Within r²SCAN+rVV10, Pt4Se7Te (Cm) (remark: doubtful: it relaxed to a cell whose proportions differ from the given one's by over 8%) is found to have a N(E) within ~0.4 eV of EF of 0.203 states/eV per atom.
Within PBE+D3(BJ), a two-dimensional crystal of ordered In0.5Ga0.5Se (P-3m1, No. 164) (layer count 2) is found to have an energy of cleavage of 0.30 J/m2.
Within SevenNet-0 (machine-learned potential), In2GaAl3P5N (P31m, No. 157) is found to have a K0 of 80 GPa.
Within r²SCAN, a neutral Ru vacancy in RuNiGe4 (R-3m) (24-atom cell, from the pure elements) (remark: doubtful: it includes the strain energy of another functional's geometry) is found to have an E_form of 0.96 eV.
Within PBE+D3(BJ), the (100) surface of rutile SnO2 (P42/mnm) (9.7 Å film) is found to have a surface energy σ of 1.41 J/m2.
the TaRuN(100) surface (P4/nmm, No. 129) (7.6 Å thick film) was studied in PBEsol, where its N(E) within ~0.2 eV of EF equals 0.504 states/eV per atom.
Within MACE-MPA-0 (machine-learned potential), Sn2GeCSi4O16 (C2, No. 5) is found to have a Hill shear modulus of 27.86 GPa, a VRH-averaged elastic modulus E of 60.45 GPa, a highest phonon frequency at q = 0 for the cell used in the calculation of 1075 cm-1 and an energy of mixing ΔE_mix (reference states: SnGeSi2O8 and SnCSi2O8, both in space group C2) of -0.184 meV per atom.
Neutral V_{Nb} in HfNb2CN2 (P-3m1, No. 164) (24 atoms per supercell, pure elements as reference) was studied in PET-MAD-S 1.6 (machine-learned potential), where its E_form equals 2.30 eV.
Neutral C_{i} in Si-XII (32 atoms per supercell, pure elements as reference) was studied in optB88-vdW (remark: doubtful: it includes the strain energy of another functional's geometry), where its E_form equals 2.33 eV.
Within AM05, the TlVO3(010) surface (Pbcm, No. 57) (16.4 Å thick film) is found to have a theoretical smallest valence-to-conduction band gap at the same k-point of 2.694 eV.
The (110) surface of Ru2GaAl (P4/mmm) (4.2 Å film) was studied in PBE, where its N(E) within ~0.2 eV of EF equals 1.592 states/eV per atom.
Within SevenNet-l3i5 (machine-learned potential), the 3R-LaCuO2(11-20) surface (5.7 Å thick film) is found to have a surface energy σ of 0.77 J/m2.